{"formula": "Cl4HgZn", "case": "2D slab, uniaxially strained in-plane by +3%, normal to a shortest lattice vector", "xc": "revPBE", "calculated smallest direct gap [eV]": 2.668}
{"formula": "Ga2AlP3", "sg": "P3m1", "xc": "HSE06@PBE", "calculated smallest direct gap [eV]": 2.842}